r²SCAN+U run on monoclinic RbNi(CO3)2 (C2/c, No. 15) finished: rubidium 4p occupation number per atom = 6.0, barycentre of the filled part of the Rb 4p band referenced to the Fermi energy = -8.76 eV, nickel 3d occupation number per atom = 8.1, barycentre of the filled part of the Ni 3d band referenced to the Fermi energy = -2.93 eV, carbon 2p occupation number per atom = 1.4, barycentre of the filled part of the C 2p band referenced to the Fermi energy = -6.17 eV
r²SCAN+rVV10 run on C10H15N3O2 (P2/c) finished: nitrogen 2p occupation number per atom = 3.0, DOS-weighted average of E − E_VBM over occupied N 2p states = -6.48 eV
r²SCAN+rVV10 run on monoclinic Ge2Sb2Te5 (Cm, No. 8) finished: germanium 4s occupation number per atom = 1.8, barycentre of the filled part of the Ge 4s band referenced to the Fermi energy = -7.49 eV, germanium 4p occupation number per atom = 2.2, antimony 5s occupation number per atom = 1.9, barycentre of the filled part of the Sb 5s band referenced to the Fermi energy = -9.10 eV, antimony 5p occupation number per atom = 2.8
r²SCAN run on monoclinic Ba3Pd4Zn2 (C2/m, No. 12) finished: barium 5p occupation number per atom = 6.0, barycentre of the filled part of the Ba 5p band referenced to the Fermi energy = -13.99 eV, palladium 4d occupation number per atom = 9.6, barycentre of the filled part of the Pd 4d band referenced to the Fermi energy = -2.84 eV, zinc 3d occupation number per atom = 10, barycentre of the filled part of the Zn 3d band referenced to the Fermi energy = -7.23 eV
r²SCAN run on monoclinic Ti2NiGe2 (C2/m, No. 12) finished: germanium 4p occupation number per atom = 3.2, barycentre of the filled part of the Ge 4p band referenced to the Fermi energy = -3.77 eV
r²SCAN run on cubic Nb4Al2C (Fd-3m, No. 227) finished: niobium 4d occupation number per atom = 4.2, barycentre of the filled part of the Nb 4d band referenced to the Fermi energy = -2.40 eV, aluminum 3p occupation number per atom = 2.2, barycentre of the filled part of the Al 3p band referenced to the Fermi energy = -2.76 eV, carbon 2p occupation number per atom = 3.2, barycentre of the filled part of the C 2p band referenced to the Fermi energy = -3.77 eV
r²SCAN run on hexagonal TbNiIn (P-62m, No. 189) finished: indium 5p occupation number per atom = 2.3, barycentre of the filled part of the In 5p band referenced to the Fermi energy = -2.45 eV
r²SCAN+U run on Li4AlCr3O8 (P2/m) finished: aluminum 3p occupation number per atom = 0.6, DOS-weighted average of E − E_VBM over occupied Al 3p states = -4.94 eV, chromium 3d occupation number per atom = 4.1, DOS-weighted average of E − E_VBM over occupied Cr 3d states = -2.24 eV, oxygen 2p occupation number per atom = 5.1, DOS-weighted average of E − E_VBM over occupied O 2p states = -3.52 eV
r²SCAN run on orthorhombic Ba2Ag5Sn3 (Ibam, No. 72) finished: barium 5p occupation number per atom = 6.0, barycentre of the filled part of the Ba 5p band referenced to the Fermi energy = -13.70 eV, silver 4d occupation number per atom = 9.8, barycentre of the filled part of the Ag 4d band referenced to the Fermi energy = -4.85 eV, tin 5s occupation number per atom = 1.7, barycentre of the filled part of the Sn 5s band referenced to the Fermi energy = -7.20 eV
r²SCAN run on monoclinic Sr2GaNbO6 (C2/m, No. 12) finished: gallium 4s occupation number per atom = 0.5, DOS-weighted average of E − E_VBM over occupied Ga 4s states = -6.09 eV, gallium 4p occupation number per atom = 0.7, DOS-weighted average of E − E_VBM over occupied Ga 4p states = -3.87 eV, niobium 4d occupation number per atom = 2.6, DOS-weighted average of E − E_VBM over occupied Nb 4d states = -3.58 eV
r²SCAN+U run on monoclinic Sr2YFe2GaO7 (Cc, No. 9) finished: gallium 4p occupation number per atom = 0.8, DOS-weighted average of E − E_VBM over occupied Ga 4p states = -4.97 eV, oxygen 2p occupation number per atom = 5.2, DOS-weighted average of E − E_VBM over occupied O 2p states = -3.65 eV
r²SCAN+rVV10 run on SnS (Amm2) finished: tin 5s occupation number per atom = 1.7, barycentre of the filled part of the Sn 5s band referenced to the Fermi energy = -6.30 eV, tin 5p occupation number per atom = 1.8, sulfur 3p occupation number per atom = 4.6, barycentre of the filled part of the S 3p band referenced to the Fermi energy = -3.57 eV
r²SCAN run on trigonal LiGeSbSe3 (P3m1, No. 156) finished: germanium 4s occupation number per atom = 1.9, DOS-weighted average of E − E_VBM over occupied Ge 4s states = -6.98 eV, germanium 4p occupation number per atom = 1.9, antimony 5s occupation number per atom = 1.9, DOS-weighted average of E − E_VBM over occupied Sb 5s states = -8.46 eV, antimony 5p occupation number per atom = 2.4
r²SCAN run on orthorhombic Ba2GaSn3 (Pmm2, No. 25) finished: tin 5s occupation number per atom = 1.5, barycentre of the filled part of the Sn 5s band referenced to the Fermi energy = -7.53 eV, tin 5p occupation number per atom = 3.2, barycentre of the filled part of the Sn 5p band referenced to the Fermi energy = -2.49 eV
r²SCAN+U run on monoclinic FeP2O7 (P21/c, No. 14) finished: iron 3d occupation number per atom = 5.6, barycentre of the filled part of the Fe 3d band referenced to the Fermi energy = -5.64 eV, phosphorus 3p occupation number per atom = 1.0, barycentre of the filled part of the P 3p band referenced to the Fermi energy = -5.26 eV, oxygen 2p occupation number per atom = 5.0, barycentre of the filled part of the O 2p band referenced to the Fermi energy = -2.95 eV
r²SCAN run on orthorhombic Al2GeS4 (Cccm, No. 66) finished: aluminum 3p occupation number per atom = 1.6, germanium 4s occupation number per atom = 2.0, DOS-weighted average of E − E_VBM over occupied Ge 4s states = -6.35 eV, germanium 4p occupation number per atom = 1.5, sulfur 3p occupation number per atom = 4.7, DOS-weighted average of E − E_VBM over occupied S 3p states = -2.19 eV
r²SCAN run on tetragonal Ba3AgZn2 (P4/mmm, No. 123) finished: barium 5p occupation number per atom = 6.0, barycentre of the filled part of the Ba 5p band referenced to the Fermi energy = -14.21 eV, silver 4d occupation number per atom = 9.9, barycentre of the filled part of the Ag 4d band referenced to the Fermi energy = -4.84 eV, zinc 3d occupation number per atom = 10, barycentre of the filled part of the Zn 3d band referenced to the Fermi energy = -7.20 eV
r²SCAN+rVV10 run on monoclinic Cm6IrCl11 (C2/m, No. 12) finished: chlorine 3p occupation number per atom = 5.3, DOS-weighted average of E − E_VBM over occupied Cl 3p states = -5.59 eV
r²SCAN run on tetragonal Y5Ni2As (I4/mcm, No. 140) finished: yttrium 4d occupation number per atom = 2.1, barycentre of the filled part of the Y 4d band referenced to the Fermi energy = -1.78 eV, nickel 3d occupation number per atom = 8.8, barycentre of the filled part of the Ni 3d band referenced to the Fermi energy = -1.97 eV, arsenic 4s occupation number per atom = 1.6, barycentre of the filled part of the As 4s band referenced to the Fermi energy = -11.16 eV
r²SCAN run on tetragonal Ba2Cu3AgAs4 (P-4m2, No. 115) finished: barium 5p occupation number per atom = 6.0, barycentre of the filled part of the Ba 5p band referenced to the Fermi energy = -13.17 eV, copper 3d occupation number per atom = 9.7, barycentre of the filled part of the Cu 3d band referenced to the Fermi energy = -2.84 eV, silver 4d occupation number per atom = 9.8, barycentre of the filled part of the Ag 4d band referenced to the Fermi energy = -4.79 eV
r²SCAN run on orthorhombic La2PdO4 (Cmce, No. 64) finished: lanthanum 5d occupation number per atom = 1.2, DOS-weighted average of E − E_VBM over occupied La 5d states = -2.44 eV, lanthanum 4f occupation number per atom = 0.2, DOS-weighted average of E − E_VBM over occupied La 4f states = -1.50 eV, palladium 4d occupation number per atom = 8.6, DOS-weighted average of E − E_VBM over occupied Pd 4d states = -2.30 eV
r²SCAN run on monoclinic Rb2Ca2UO6 (C2/m, No. 12) finished: rubidium 4p occupation number per atom = 6.0, DOS-weighted average of E − E_VBM over occupied Rb 4p states = -9.80 eV, uranium 6d occupation number per atom = 1.8, DOS-weighted average of E − E_VBM over occupied U 6d states = -2.62 eV, uranium 5f occupation number per atom = 2.5, DOS-weighted average of E − E_VBM over occupied U 5f states = -1.39 eV
r²SCAN+rVV10 run on LiGaHfBr6 (P-31c) finished: gallium 4s occupation number per atom = 1.9, DOS-weighted average of E − E_VBM over occupied Ga 4s states = -3.14 eV, gallium 4p occupation number per atom = 0.9, hafnium 5d occupation number per atom = 2.5, bromine 4p occupation number per atom = 5.4, DOS-weighted average of E − E_VBM over occupied Br 4p states = -2.65 eV
r²SCAN+rVV10 run on monoclinic C7H6O4S3 (P21/c, No. 14) finished: carbon 2p occupation number per atom = 2.4, DOS-weighted average of E − E_VBM over occupied C 2p states = -5.93 eV, hydrogen 1s occupation number per atom = 0.7, DOS-weighted average of E − E_VBM over occupied H 1s states = -5.70 eV, oxygen 2p occupation number per atom = 4.3, DOS-weighted average of E − E_VBM over occupied O 2p states = -4.58 eV
r²SCAN+rVV10 run on orthorhombic Ga2ThBr6 (Pnnm, No. 58) finished: bromine 4p occupation number per atom = 5.3, DOS-weighted average of E − E_VBM over occupied Br 4p states = -2.63 eV
r²SCAN+rVV10 run on cubic Ca4P2Se (Fd-3m, No. 227) finished: phosphorus 3p occupation number per atom = 5.0, DOS-weighted average of E − E_VBM over occupied P 3p states = -0.66 eV, selenium 4p occupation number per atom = 5.4, DOS-weighted average of E − E_VBM over occupied Se 4p states = -1.82 eV
r²SCAN run on orthorhombic CaYNiS3 (Cmcm, No. 63) finished: yttrium 4d occupation number per atom = 2.0, nickel 3d occupation number per atom = 8.8, barycentre of the filled part of the Ni 3d band referenced to the Fermi energy = -1.98 eV, sulfur 3p occupation number per atom = 5.0, barycentre of the filled part of the S 3p band referenced to the Fermi energy = -3.84 eV
r²SCAN run on tetragonal Y5Pd2Ga (I4/mcm, No. 140) finished: yttrium 4d occupation number per atom = 1.9, barycentre of the filled part of the Y 4d band referenced to the Fermi energy = -1.72 eV, palladium 4d occupation number per atom = 9.3, barycentre of the filled part of the Pd 4d band referenced to the Fermi energy = -3.64 eV, gallium 4s occupation number per atom = 1.2, barycentre of the filled part of the Ga 4s band referenced to the Fermi energy = -6.12 eV
r²SCAN run on monoclinic YbBiO4 (P2/c, No. 13) finished: ytterbium 5d occupation number per atom = 1.1, DOS-weighted average of E − E_VBM over occupied Yb 5d states = -3.03 eV, ytterbium 4f occupation number per atom = 13, DOS-weighted average of E − E_VBM over occupied Yb 4f states = -1.29 eV, bismuth 6s occupation number per atom = 1.0, DOS-weighted average of E − E_VBM over occupied Bi 6s states = -8.90 eV
r²SCAN run on hexagonal Yb3AuIn3Ge2 (P-62m, No. 189) finished: indium 5s occupation number per atom = 1.0, barycentre of the filled part of the In 5s band referenced to the Fermi energy = -6.23 eV, indium 5p occupation number per atom = 2.0, barycentre of the filled part of the In 5p band referenced to the Fermi energy = -3.58 eV, germanium 4s occupation number per atom = 1.2, barycentre of the filled part of the Ge 4s band referenced to the Fermi energy = -8.85 eV
r²SCAN run on monoclinic Na2Sc(CO3)(PO4) (P21/m, No. 11) finished: scandium 3d occupation number per atom = 1.1, DOS-weighted average of E − E_VBM over occupied Sc 3d states = -3.41 eV, carbon 2p occupation number per atom = 1.4, DOS-weighted average of E − E_VBM over occupied C 2p states = -5.44 eV, phosphorus 3p occupation number per atom = 1.0, DOS-weighted average of E − E_VBM over occupied P 3p states = -5.25 eV
r²SCAN+rVV10 run on monoclinic MnSb2Se4 (C2/m, No. 12) finished: manganese 3d occupation number per atom = 5.3, DOS-weighted average of E − E_VBM over occupied Mn 3d states = -3.09 eV, antimony 5s occupation number per atom = 1.9, DOS-weighted average of E − E_VBM over occupied Sb 5s states = -8.72 eV, antimony 5p occupation number per atom = 2.5, selenium 4p occupation number per atom = 4.6